Simulation summary

| crystal | space group | method | remark | result |
|---|---|---|---|---|
| AgRhS2 | P21/m | HSE06+SOC | - | S_undoped(900 K) -683 uV/K |
| Cu2HgGeSe2S2 | Fmm2 | HSE06+SOC | - | undoped a-axis Seebeck coefficient at 600 K -427 uV/K; undoped a-axis Seebeck coefficient at 900 K -272 uV/K; Seebeck tensor component S_bb at 600 K without doping -534 uV/K; Seebeck tensor component S_bb at 900 K without doping -343 uV/K; intrinsic c-axis thermopower at 600 K -479 uV/K; intrinsic c-axis thermopower at 900 K -309 uV/K |
| BaAgNbS4 | P21/m | r2SCAN+SOC | - | intrinsic S(900 K) along the σ_max axis 603 uV/K; thermopower S at 900 K (undoped, direction of second-highest electrical conductivity) 394 uV/K; Seebeck coefficient α without doping (third most conductive axis, T = 900 K) -172 uV/K |
| CaTe2 | I4/mcm | HSE06+SOC | - | undoped a-axis Seebeck coefficient at 300 K 12 uV/K |
| ordered Ge0.3125Si0.6875 | P1 | HSE06+SOC | - | intrinsic S(900 K) along the σ_max axis -22 uV/K |
| AuSb2S2 | P21/m | r2SCAN+SOC | The undoped crystal's own electrons and holes change the coefficient by 10 μV/K or more up to 10²¹ per cm³ at 300 K, up to 10²¹ at 600 K and up to 10²¹ at 900 K, and the second set's often at heavier doping and lower temperature too. Those values hang on the overlap, and on giving electrons and holes the same relaxation time. r2SCAN can close a real gap. HSE06 gives these bands no gap | S_undoped(300 K) 2 uV/K; S_undoped(600 K) 4 uV/K; S_undoped(900 K) 5 uV/K |
| Bi2Se2S | R3m | HSE06+SOC | - | intrinsic c-axis thermopower at 600 K 122 uV/K |
| In2GeS4 | Pnma | HSE06+SOC | - | undoped a-axis Seebeck coefficient at 600 K -1048 uV/K; Seebeck tensor component S_bb at 600 K without doping -363 uV/K; intrinsic c-axis thermopower at 600 K -784 uV/K |
| Ca3Ge2P4 | P21/c | HSE06+SOC | - | intrinsic S(600 K) along the σ_max axis -440 uV/K; thermopower S at 600 K (undoped, direction of second-highest electrical conductivity) -335 uV/K; Seebeck coefficient α without doping (third most conductive axis, T = 600 K) 577 uV/K |
| Re2SbO6 | C2/c | r2SCAN+SOC | The undoped crystal's own electrons and holes change the coefficient by 10 μV/K or more up to 10²¹ per cm³ at 300 K, up to 10²¹ at 600 K and up to 10²¹ at 900 K, and the second set's often at heavier doping and lower temperature too. Those values, of which some even have their sign reversed, hang on the overlap, and on giving electrons and holes the same relaxation time. r2SCAN can close a real gap. HSE06 gives these bands no gap | intrinsic S(300 K) along the σ_max axis -5 uV/K; intrinsic S(900 K) along the σ_max axis -3 uV/K |
| HfGeTe4 | Cmc21 | r2SCAN+SOC | The undoped crystal's own electrons and holes change the coefficient by 10 μV/K or more up to 10¹⁸ per cm³ at 600 K and up to 10¹⁹ at 900 K, and the second set's often at heavier doping and lower temperature too. Those values hang on the gap, and on giving electrons and holes the same relaxation time. r2SCAN usually makes a gap too narrow. HSE06 gives these bands a gap of 0.64 eV | intrinsic c-axis thermopower at 900 K 48 uV/K |
| Bi2Ge2Te5 | R3m | HSE06+SOC | - | intrinsic c-axis thermopower at 300 K 6 uV/K; intrinsic c-axis thermopower at 600 K -39 uV/K; intrinsic c-axis thermopower at 900 K -24 uV/K |